Simulation summary

At the ωB97M-V/C-PCM//B3LYP-D4 level, the aqueous cleavage of the Si-H bond of Si(OSiH3)3-H (a cluster model of silicon's native oxide) by water (helped by NH3) (3 extra explicit H2O, [etchant] = 1 M, associative pathway) (remark: this method missed its lab check) shows a Gibbs free energy of the reactant complex relative to the separated reactants at 25 °C of 46.2 kJ/mol, a ΔG at 25 °C from the separated reactants to the first transition state (Si–O bond formation with hydrogen transfer) of 63.2 kJ/mol, a Gibbs free energy of the intermediate (adduct) relative to the separated reactants at 25 °C of 44.2 kJ/mol, a free energy of the second transition state (Si–H bond breaking and hydrogen transfer) with respect to the isolated reactants at 25 °C of 86.9 kJ/mol and a relative Gibbs energy of the post-reaction complex (25 °C, separated reactants as zero) of -57.5 kJ/mol.

At the r2SCAN+rVV10 level, a C atom (bonded to 2 H, C and S) of intact adsorbed EtSH on bare Rh(111) slab (coverage 1.01 × 10¹⁴ cm⁻²) (remark: at best metastable, as a reacted form is lower) shows a minimum bond distance r_min(C–H) of 1.09 Å, a d_max(C–H) of 1.10 Å, an interatomic distance between bonded C atoms of 1.51 Å, an interatomic distance between bonded C and S atoms of 1.84 Å and a height above the topmost non-hydrogen atom of the adsorbate-free surface of 3.1 Å.

According to r2SCAN on PBEsol geometries, randomly placed Al vacancies in AlIr in Pm-3m, no. 221 (11.8 defects per 100 lattice sites, i.e. 24% of the Al sublattice) has an approximate relative contribution of iridium to the PDOS at EF of 99 % and an approximate relative contribution of aluminum to the PDOS at EF of 1 %.

At the PBEsol ΔSCF on r2SCAN+rVV10 geometries level, a surface N atom (bonded to 2 H and Si, and to Hf of the adsorbate; donating an H bond to N; level with the adsorbate-free surface's top heavy atom) beside the adsorbed product of the step N-H* + Hf(NMe2)4 → N-Hf(NMe2)3* + HNMe2 on (10-10)-oriented β-Si3N4 with surface concentrations of 4.5 × 10¹⁴ NH2/cm² and 4.5 × 10¹⁴ NH/cm² (coverage 0.76 × 10¹⁴ cm⁻²) (remark: its lab check passed, but had no case like this; the product may have lower forms) shows a BE(N 1s) relative to E_vac of the surface prior to adsorption (single-line experimental calibration) of 402.62 eV and a N 1s binding energy shift relative to the substrate peak of 1.14 eV.

According to r2SCAN, a Zn atom (bonded to 4 O; 2.63 Å from the defect) at an O vacancy holding two H (charge 0; as two H on metals; the missing O was bonded to 3 In and 1 Zn; nearest metals In at 1.9 Å, In at 2.5 Å, In at 2.5 Å, Zn at 2.6 Å and In at 3.6 Å) in amorphous In-Ga-Zn-O (In:Ga:Zn = 5:1:3) (remark: such values missed their lab check; a learned potential made the glass) has a nuclear quadrupole coupling constant C_Q of ⁶⁷Zn of 30.1 MHz and an asymmetry parameter of the nuclear quadrupole interaction of 0.85.

At the RPBE//rev-vdW-DF2 level, a (101) slab of pentamolybdenum trisilicide (Mo5Si3) in I4/mcm, no. 140 (outer planes as cut: Si/Mo/Mo/Si at depths of 0.0/0.4/1.1/1.5 Å, axes: 9.7 × 9.7 × 4.9 Å) (remark: not checked against measurements) shows a specific surface energy (at mid-range chemical potentials) of 2.2 J m-2.

At the PBEsol + Boltzmann transport with a constant mean free path level, dinickel germanide (Ni2Ge) in P63/mmc, no. 194 (cell and coordinates from the r²SCAN meta-GGA) (remark: not checked against measurements; the lattice has imaginary phonons at 295 K in one or more functionals) shows a transverse orbital magnetoresistance ratio averaged over three axes for field times mean free path of 100 T nm of 0.72 %, a transverse orbital magnetoresistance ratio averaged over three axes for field times mean free path of 1000 T nm of 20 %, a three-axis-averaged longitudinal orbital magnetoresistance at Bλ = 100 T·nm of 0.45 % and a three-axis-averaged longitudinal orbital magnetoresistance at Bλ = 1000 T·nm of 12 %.

According to r2SCAN+rVV10, the band of the rock of CH3 bonded to Si (mixed with the antisymmetric Si-C stretch of CH3 bonded to Si; the 3rd highest in wavenumber of 3 such; 2 modes per cell) at the reacting site after the step N-H* + SiMe3(NMe2) → N-SiMe3* + HNMe2 on NH2/H-terminated AlN(10-10) (one NH2 on each surface Al, one H on each surface N) (slab model with a cell area of 0.9 nm²) (remark: not checked against measurements; the product may have lower forms) has an integrated IR absorption intensity per cell, polarised along the surface normal of 0.4 km/mol.

At the HSE06 on r2SCAN+rVV10 geometries level, a free-standing HfO2 slab (parent phase: tetragonal P42/nmc, orientation: (110), cation layers: 6) (indexing cell 3.6 × 3.6 × 5.2 Å, surface cell 2×1, adsorbates: none, symmetry: constrained) (remark: not checked against measurements; keeps its phase only while its symmetry is held) shows a specific surface energy (mean of both faces) of 1.9 J m-2, an energy above the bulk monoclinic (P21/c) polymorph of 658.3 meV per cation and an absolute vacuum-level difference between the two surfaces of 0.00 eV.

At the harmonic transition-state theory on optB88-vdW//rev-vdW-DF2 level, the reaction Mo(acac)* → Mo(CH3C(O)CHC(CH2)O)* + H* on Mo(321) (acac: acetylacetonate) (remark: the same calculation in rev-vdW-DF2 missed its lab check on barriers) shows a log10(k1/s⁻¹), forward step, T = 200 °C of 7.7, a log10(k1/s⁻¹), forward step, T = 300 °C of 8.5, a log10(k1/s⁻¹), forward step, T = 400 °C of 9.1 and a log10 kb (s⁻¹ per site, unit coverages) at 300 °C of 3.0.

According to r2SCAN, a complex of an interstitial N atom and substitutional Ge in silicon (Si) (charge -1, C1 symmetry, local vibrational mode: the highest of 2, an asymmetric Si-N-Si stretch) has a ν_harm of 1225 1/cm, a harmonic vibrational frequency (64-site supercell, single k-point) of 1200 1/cm and a localised-mode wavenumber in the harmonic approximation for ¹⁵N rather than ¹⁴N on the defect's N site of 1192 1/cm.

According to r2SCAN+rVV10, perovskite-phase SrTiO3 with Ba occupying 1 of the Sr sites in 4 formula units ((001) film clamped to the lattice of LaNiO3, space group Cmm2) (remark: not checked against measurements; for one orientation of the dopants) has a mean Ba–X distance (X = bonded atom) of 2.758 Å, a shortest Ba bond length of 2.669 Å, an ECoN(Ba) of 11.4, a maximum Ba displacement from the ideal position of 0.11 Å, a mean Sr–X distance (X = bonded atom) of 2.717 Å and a shortest Sr bond length of 2.557 Å.